{"formula": "monoclinic C6H8N2O2", "sg": "P2_1/c", "case": "external pressure of 8 GPa", "xc": "rVV10", "lowest ω_opt(Γ) (< 0 if imaginary) [cm-1]": 82.89}
{"formula": "monoclinic AlGa5As2Sb4", "sg": "C2", "xc": "PET-MAD-S 1.6 (machine-learned potential)", "lowest ω_opt(Γ) (< 0 if imaginary) [cm-1]": 63.55}
{"formula": "rhombohedral Co3Sc4", "sg": "R-3m", "xc": "GGA-PBEsol", "lowest ω_opt(Γ) (< 0 if imaginary) [cm-1]": 124.4}
{"formula": "tetragonal Hf3Si2", "sg": "P4/mbm", "xc": "GGA-PBEsol", "lowest ω_opt(Γ) (< 0 if imaginary) [cm-1]": 98.11}
{"formula": "tetragonal Fe2TiScC", "sg": "P4/mmm", "xc": "LDA", "lowest ω_opt(Γ) (< 0 if imaginary) [cm-1]": 117.6}
{"formula": "rhombohedral MgCdSeTe", "sg": "R3m", "xc": "LDA", "lowest ω_opt(Γ) (< 0 if imaginary) [cm-1]": 39.55}
{"formula": "tetragonal Al4Ni2PtCo", "sg": "P4mm", "xc": "SevenNet-0 (machine-learned potential)", "lowest ω_opt(Γ) (< 0 if imaginary) [cm-1]": 42.32}
{"formula": "orthorhombic TaTiVGe3", "sg": "Imm2", "xc": "PET-OMat-S (machine-learned potential)", "lowest ω_opt(Γ) (< 0 if imaginary) [cm-1]": -59.19}
{"formula": "rhombohedral Ga4BAs4Sb", "sg": "R3m", "xc": "MACE-MPA-0 (machine-learned potential)", "lowest ω_opt(Γ) (< 0 if imaginary) [cm-1]": 38.18}
{"formula": "orthorhombic Ni4VTa", "sg": "Pmmn", "xc": "PET-OMat-S (machine-learned potential)", "lowest ω_opt(Γ) (< 0 if imaginary) [cm-1]": 93.65}
{"formula": "Ti4MnMoNi2", "sg": "P4/mmm", "xc": "HSE", "lowest ω_opt(Γ) (< 0 if imaginary) [cm-1]": 114.6}
{"formula": "cubic PdBa4", "sg": "Pm-3m", "xc": "HSE", "lowest ω_opt(Γ) (< 0 if imaginary) [cm-1]": 43.40}
{"formula": "tetragonal UCs2O4", "sg": "I4/mmm", "case": "biaxially strained by +2.25% in the (001) plane", "xc": "GGA-PBEsol", "lowest ω_opt(Γ) (< 0 if imaginary) [cm-1]": 62.43, "⟨ε_∞⟩": 4.097, "n_avg (long-wavelength limit, mean over directions)": 2.024, "birefringence (n_e − n_o)": -0.251}
{"formula": "monoclinic UCs2O2Cl4", "sg": "C2/m", "case": "+2.25% (001) biaxial strain, out-of-plane dimension fixed", "xc": "r²SCAN", "lowest ω_opt(Γ) (< 0 if imaginary) [cm-1]": 33.74, "⟨ε_∞⟩": 2.676, "n_avg (long-wavelength limit, mean over directions)": 1.636, "observed": "unstrained UCs2O2Cl4 (C2/m): refractive index 1.687 (at 589 nm, greatest principal value)"}
{"formula": "trigonal ZrSb2O6F2", "sg": "P-3m1", "xc": "SevenNet-0+D3(BJ) (machine-learned potential)", "lowest ω_opt(Γ) (< 0 if imaginary) [cm-1]": -28.48}
{"formula": "cubic GaAu2", "sg": "Fm-3m", "xc": "PET-OMat-S (machine-learned potential)", "lowest ω_opt(Γ) (< 0 if imaginary) [cm-1]": 78.21}